Simulation summary

## HfWN₂ (space group Imm2, No. 44)
PET-OMat-S (machine-learned potential) results
volume: 11 Å³/atom